According to ωB97M-V/SMD//B3LYP-D4, H2O2-mediated Ge–O bond scission in the GeO2 model cluster GeF3-OGe(OH)3 in water without cleavage of the etchant's O–O bond (associative pathway, 3 additional explicit waters, etchant concentration 1 mol/L) (remark: this method missed its lab check; no saddle was found, so a constrained structure stands in for it; in ωB97M-V/SMD it lies below a neighboring minimum, so is no barrier from that side) has a Gibbs energy of the first transition state relative to the separated reactants (Ge-O forms, 25 °C) of 23.3 kJ/mol.

At the DLPNO-CCSD(T)/CBS//B3LYP-D4 plus ωB97M-V/SMD solvation level, the Si–Br cleavage reaction of SiH3-Br with HF2⁻ in water (associative pathway, 3 additional explicit waters, etchant concentration 1 mol/L) (remark: this method missed its lab check; no saddle was found, so a constrained structure stands in for it; in ωB97M-V/SMD it lies below a neighboring minimum, so is no barrier from that side) shows a Gibbs energy of the first transition state relative to the separated reactants (Si-F forms, 25 °C) of 23.8 kJ/mol.

According to LC-ωPBE-D3(BJ)/SMD//B3LYP-D4, the aqueous cleavage of the Si-Si bond of Si(OH)F-Si on an edge of a ten-atom cage cut from silicon and capped with H, as on a (100) face (a cluster model of silicon) by F⁻ (3 further explicit waters, etchant at 1 mol/L, associative path) (remark: this method missed its lab check; in ωB97M-V/SMD it lies below a neighboring minimum, so is no barrier from that side) has a Gibbs energy of the first transition state relative to the separated reactants (Si-F forms, 25 °C) of 21.5 kJ/mol.

At the r2SCAN-D4/SMD//B3LYP-D4 level, hydrolytic cleavage of the silicon–oxygen bond of the SiO2 model compound Si(OH)3-OSi(OH)3 facilitated by aqueous H2SO4 (associative reaction path, 1 M etchant as a preformed complex, 3 added explicit waters) (remark: this method missed its lab check; in ωB97M-V/SMD it lies below a neighboring minimum, so is no barrier from that side) shows a Gibbs energy of the first transition state relative to the separated reactants (Si-O forms, 25 °C) of 49.9 kJ/mol.

According to ωB97M-V/C-PCM//B3LYP-D4, the oxidation of SiH2(OH)–Ge(SiH3)3 (SiGe model cluster) at the Si–Ge bond by CH3COOOH(aq) (1 M etchant, +3 explicit H2O, multi-step oxidation) (remark: this method missed its lab check; in ωB97M-V/SMD it lies below a neighboring minimum, so is no barrier from that side) has a Gibbs energy of the first transition state relative to the separated reactants (Si-O forms and H transfer, 25 °C) of 78.7 kJ/mol.

At the LC-ωPBE-D3(BJ)/SMD//B3LYP-D4 level, the aqueous cleavage of the Si-O bond of Si(OH)2-O in the ring Si(OH)2O(SiH2O)3 (a cluster model of SiO2) by acid hydrolysis with H3O⁺ (3 further explicit waters, etchant at 1 mol/L, associative path) (remark: this method missed its lab check; in ωB97M-V/SMD it lies below a neighboring minimum, so is no barrier from that side; probably too high, as the hydronium must stay beside the bond) shows a Gibbs energy of the first transition state relative to the separated reactants (Si-O forms, 25 °C) of 86.3 kJ/mol and a Gibbs energy of the second transition state relative to the separated reactants (H transfer, 25 °C) of 85.6 kJ/mol.

According to LC-ωPBE-D3(BJ)/SMD//B3LYP-D4, SiH2(SiH3)-F + H2O (aqueous Si-F cleavage assisted by HF, cluster model of halogen-etched Si) (associative pathway, 3 additional explicit waters, etchant concentration 1 mol/L) (remark: this method missed its lab check; no saddle was found, so a constrained structure stands in for it) has a Gibbs energy of the first transition state relative to the separated reactants (Si-O forms, 25 °C) of 37.3 kJ/mol.

At the r2SCAN-D4/SMD//B3LYP-D4 level, B–O bond cleavage in B(OH)F-OSi(OH)3 (a borosilicate glass cluster model) by H3PO4 in aqueous solution (associative pathway, 3 additional explicit waters, etchant concentration 1 mol/L) (remark: this method missed its lab check; in ωB97M-V/SMD it lies below a neighboring minimum, so is no barrier from that side) shows a Gibbs energy of the first transition state relative to the separated reactants (B-O forms and 2 H transfers, 25 °C) of 18.5 kJ/mol.

At the r2SCAN-D4/SMD//B3LYP-D4 level, the aqueous cleavage of the Si-Si bond of Si(SiH3)F2-SiH3 (a cluster model of silicon) by F⁻ (3 further explicit waters, etchant at 1 mol/L, associative path) (remark: this method missed its lab check; no saddle was found, so a constrained structure stands in for it; in ωB97M-V/SMD it lies below a neighboring minimum, so is no barrier from that side) shows a Gibbs energy of the first transition state relative to the separated reactants (Si-F forms, 25 °C) of 25.9 kJ/mol.

According to LC-ωPBE-D3(BJ)/SMD//B3LYP-D4, the aqueous cleavage of the Si-O bond of Si(OSi(OH)3)2(OH)-OSi(OH)3 (a cluster model of SiO2) by OH⁻ (3 further explicit waters, etchant at 1 mol/L, associative path) (remark: this method missed its lab check; in ωB97M-V/SMD it lies below a neighboring minimum, so is no barrier from that side) has a Gibbs energy of the first transition state relative to the separated reactants (Si-O forms, 25 °C) of 22.4 kJ/mol and a Gibbs energy of the second transition state relative to the separated reactants (H transfer, 25 °C) of 9.5 kJ/mol.

At the PBE0-D3(BJ)/SMD//B3LYP-D4 level, the aqueous oxidation of the Si-Si bond of Si(OH)-Si across the dimer of a nine-atom cage cut from Si(100) and capped with H (a cluster model of silicon) by peracetic acid (3 further explicit waters, etchant at 1 mol/L, multistep oxidation) (remark: this method missed its lab check; in ωB97M-V/SMD it lies below a neighboring minimum, so is no barrier from that side) shows a Gibbs energy of the first transition state relative to the separated reactants (Si-O forms and H transfer, 25 °C) of 71.5 kJ/mol.

According to r2SCAN-D4/SMD//B3LYP-D4, the aqueous oxidation of the Si-H bond of Si(SiH3)(CH3)(OH)-H (a cluster model of silicon with carbon) by HO2⁻ (1 M etchant, +3 explicit H2O, multi-step oxidation) (remark: this method missed its lab check; no saddle was found, so a constrained structure stands in for it) has a Gibbs energy of the first transition state relative to the separated reactants (Si-O forms, 25 °C) of 27.6 kJ/mol.

According to r2SCAN-D4/SMD//B3LYP-D4, the oxidation of the Si–H bond in the SiGe cluster model Si(GeH3)3–H by H2O2 in aqueous solution (1 M etchant, +3 explicit H2O, multi-step oxidation) (remark: this method missed its lab check; in ωB97M-V/SMD it lies below a neighboring minimum, so is no barrier from that side) has a Gibbs energy of the first transition state relative to the separated reactants (Si-O forms and 2 H transfers, 25 °C) of 83.2 kJ/mol.

At the PBE0-D3(BJ)/SMD//B3LYP-D4 level, Si-F bond cleavage in SiH2(SiH3)-F (cluster model of halogen-etched Si) by aqueous OH⁻ (associative pathway, 3 additional explicit waters, etchant concentration 1 mol/L) (remark: this method missed its lab check; no saddle was found, so a constrained structure stands in for it; in ωB97M-V/SMD it lies below a neighboring minimum, so is no barrier from that side) shows a Gibbs energy of the first transition state relative to the separated reactants (Si-O forms and H transfer, 25 °C) of 33.6 kJ/mol.

According to PBE0-D3(BJ)/SMD//B3LYP-D4, the aqueous oxidation of the Si-Si bond of SiF-Si across the dimer of a nine-atom cage cut from Si(100) and capped with H (a cluster model of silicon) by H2O2 (1 M etchant, +3 explicit H2O, multi-step oxidation) (remark: this method missed its lab check; in ωB97M-V/SMD it lies below a neighboring minimum, so is no barrier from that side) has a Gibbs energy of the first transition state relative to the separated reactants (Si-O forms and H transfer, 25 °C) of 61.8 kJ/mol.

According to ωB97M-V/C-PCM//B3LYP-D4, the aqueous cleavage of the Si-O bond of Si(OSiH3)3-OSiH3 (a cluster model of SiO2) by H3PO4 (3 further explicit waters, etchant at 1 mol/L, associative path) (remark: this method missed its lab check; in ωB97M-V/SMD it lies below a neighboring minimum, so is no barrier from that side) has a Gibbs energy of the first transition state relative to the separated reactants (Si-O forms, 25 °C) of 62.2 kJ/mol and a Gibbs energy of the third transition state relative to the separated reactants (Si-O breaks, 25 °C) of 73.2 kJ/mol.

At the ωB97M-V/SMD//B3LYP-D4 level, the aqueous cleavage of the Si-N bond of SiF3-N(SiH3)2 (a cluster model of silicon nitride) by water (helped by ethylenediamine) (3 further explicit waters, etchant at 1 mol/L, associative path) (remark: this method missed its lab check; no saddle was found, so a constrained structure stands in for it) shows a Gibbs energy of the first transition state relative to the separated reactants (Si-O forms, 25 °C) of 27.0 kJ/mol.

At the LC-ωPBE-D3(BJ)/SMD//B3LYP-D4 level, the hydrolysis of the Si–C bond of Si(OSiH3)(OH)2-CH3 (a low-k organosilicate cluster model) in aqueous solution (neat H₂O, associative path, 3 added explicit H₂O) (remark: this method missed its lab check; in ωB97M-V/SMD it lies below a neighboring minimum, so is no barrier from that side) shows a Gibbs energy of the first transition state relative to the separated reactants (Si-O forms and 2 H transfers, 25 °C) of 102.0 kJ/mol.

According to PBE0-D3(BJ)/SMD//B3LYP-D4, the aqueous cleavage of the Si-Si bond of SiHF-Si on an edge of a ten-atom cage cut from silicon and capped with H, as on a (100) face (a cluster model of silicon) by F⁻ (3 further explicit waters, etchant at 1 mol/L, associative path) (remark: this method missed its lab check; no saddle was found, so a constrained structure stands in for it; in ωB97M-V/SMD it lies below a neighboring minimum, so is no barrier from that side) has a Gibbs energy of the first transition state relative to the separated reactants (Si-F forms, 25 °C) of 37.4 kJ/mol.

At the PBE0-D3(BJ)/SMD//B3LYP-D4 level, the solution-phase oxidation by HO2⁻ of the Si–Ge linkage in SiF3–GeH3 (a cluster mimicking SiGe, with water as solvent) (1 M etchant, +3 explicit H2O, multi-step oxidation) (remark: this method missed its lab check; no saddle was found, so a constrained structure stands in for it) shows a Gibbs energy of the first transition state relative to the separated reactants (Si-O forms, 25 °C) of 22.7 kJ/mol.

At the ωB97M-V/SMD//B3LYP-D4 level, the aqueous-phase oxidation of InCl2(H2O)-AsH2 (a model cluster for InAs) with H2O2 at the In-As bond (1 M etchant, +3 explicit H2O, multi-step oxidation) (remark: this method missed its lab check; probably too high, as this functional overestimates saddles with a long O-O bond; includes the metal's uptake of water; the metal may hold too few waters) shows a Gibbs energy of the first transition state relative to the separated reactants (As-O forms, O-O breaks and 3 H transfers, 25 °C) of 116.6 kJ/mol.

According to ωB97M-V/C-PCM//B3LYP-D4, the aqueous SiH2F-H + H2O reaction (Si-H cleavage) (neat H₂O, associative path, 3 added explicit H₂O) (remark: this method missed its lab check; no saddle was found, so a constrained structure stands in for it; in ωB97M-V/SMD it lies below a neighboring minimum, so is no barrier from that side) has a Gibbs energy of the first transition state relative to the separated reactants (Si-O forms, 25 °C) of 20.7 kJ/mol.

According to PBE0-D3(BJ)/SMD//B3LYP-D4, the wet-etch step in which aqueous OH⁻ breaks the Ga-P bond of the GaP cluster model Ga(OH)2(H2O)-PH2 (hydrolysis reaction, 4 additional explicit waters, etchant concentration 1 mol/L) (remark: this method missed its lab check; the vibrations don't confirm a saddle; includes the metal's uptake of water; the metal may hold too few waters) has a Gibbs energy of the first transition state relative to the separated reactants (Ga-O forms and Ga-P breaks, 25 °C) of 34.8 kJ/mol.

According to PBE0-D3(BJ)/SMD//B3LYP-D4, the solution-phase oxidation by HO2⁻ of the Ge–Si linkage in GeF3–SiH3 (a cluster mimicking SiGe, with water as solvent) (1 M etchant, +3 explicit H2O, multi-step oxidation) (remark: this method missed its lab check; no saddle was found, so a constrained structure stands in for it; in ωB97M-V/SMD it lies below a neighboring minimum, so is no barrier from that side) has a Gibbs energy of the first transition state relative to the separated reactants (Si-O forms and Ge-Si breaks, 25 °C) of 12.5 kJ/mol.